Calculated properties

crystal, symmetry, case, functional, remark, result
cubic boron nitride, -, "B vacancy next to a H interstitial defect, charge 0, spin 1, about C3v symmetry, nucleus: N with 4 B at 1.56 to 1.58 Å, 2.46 Å from the atom with the most spin, mean of 6 alike", r2SCAN on HSE06 geometries, -, e²Qq/h (¹⁴N) 0.23 MHz; net unpaired spin inside the atomic Voronoi polyhedron 0.041 electrons
amorphous indium gallium zinc oxide with an atomic ratio of In:Ga:Zn = 1:3:6, -, "O atom (bonded to 1 In and 2 Zn at 1.87 to 2.22 Å), quenched, defect-free, sample ID 5", LAK on r2SCAN geometries, such values missed their lab check; a learned potential made the glass, ¹⁷O quadrupolar coupling constant C_Q 1.77 MHz
"breaking of the Si-O bond in a cluster model of SiO2, SiF3-OSi(OH)3, on reaction with H3PO4 in the aqueous phase", -, "1 explicit waters beyond the reactants, c(etchant) = 1 mol/L, associative", PBE0-D3(BJ)/SMD//B3LYP-D4, "this method missed its lab check; no saddle was found, so a constrained structure stands in for it", free energy of the Si–O bond-forming transition state TS1 relative to the isolated reactants at 25 °C 14.1 kJ mol⁻¹
"one Al adatom at the A step of Os(0001), the step with a square microfacet", -, -, PBEsol, the same calculation in r2SCAN+rVV10 missed its lab check on barriers, "hop barrier on the terrace at the top of the step 0.192 eV; step-edge diffusion barrier (hopping along the step's foot) 0.813 eV; step-down diffusion barrier via the hopping mechanism, relative to the upper-edge site 0.164 eV; Ehrlich–Schwoebel barrier for hopping (step-descent saddle energy minus terrace saddle energy) 0.085 eV"
Si3N4 on polar-face GaN, -, N atom (bonded to 3 Si at 1.79 to 1.82 Å; 2.4 Å from the defect's centre; 5.0 Å into the amorphous Si3N4 from the interface at the Ga face (0001) of GaN) at an N vacancy (charge -1; 3.7 Å into the amorphous Si3N4 from the interface at the Ga face (0001) of GaN) in a stack, PBEsol ΔSCF on HSE06 geometries, atoms' shifts narrowly missed their lab check; one small model of the interface; includes a wider rearrangement of the stack; atoms move off their sites; a lower structure may be missing; includes this model's interface dipole, N 1s XPS chemical shift relative to the average binding energy inside defect-free GaN -0.21 eV; ΔE_init(N 1s) relative to the mean binding energy inside defect-free GaN -0.65 eV; core-hole screening term in the nitrogen 1s photoemission shift from the mean line inside the GaN before the defect is introduced 0.44 eV
HfO2, Pca21, "C on O's site next to Sr on Hf's site, in its lowest form at each charge", HSE06, the supercell may bias an open shell's anisotropy; not checked against measurements, "minimum eigenvalue of the elastic dipole tensor P(q = +1), electron chemical potential at the VBM (positive for a defect that expands the host) 15.7 eV; median eigenvalue of Pij for q = +1 and EF = Ev (positive = lattice expansion) 19.6 eV; maximum principal elastic dipole, charge +1, EF − E_VBM = 0 (positive for expansion) 29.4 eV"
HfZrO4, Pc, "Al on Zr's site next to interstitial H, net spin 1 μB at charge +1 and 0 μB at charge 0", DD-r2SCAN, the same atoms are lower as another defect; such values missed their lab check, "energy of the effective phonon mode at charge +1, 1D configuration coordinate for the +1/0 transition 31 meV; structural relaxation energy of the q = 0 state from the atomic positions of the q = +1 state 1.48 eV; Huang–Rhys factor S for relaxation in charge state 0 from the geometry of charge state +1 38; energy of the effective phonon mode at charge 0, 1D configuration coordinate for the +1/0 transition 34 meV; emission linewidth at 0 K for electron capture by the +1 charge state 0.58 eV"
Se-doped 3C-SiC (F-43m) with 3.12% of the C sites substituted (1.5×10²¹ cm⁻³), -, "periodic dopants in charge state q = 0, undoped lattice parameters from r2SCAN, w/o SOC", TASK on r2SCAN geometries, not checked against measurements, "spectral weight of the unfolded band at the Fermi surface 59 %; proportion of the band's wavefunction weight on Se sites at E = EF 4.0 %; projection of the pristine host band onto the atom the dopant replaces, at the Fermi surface 0.9 %"